First-principles data

At the HSE06 level, two-layer pseudowollastonite (CaSiO3) shows a calculated band gap of 6.56 eV.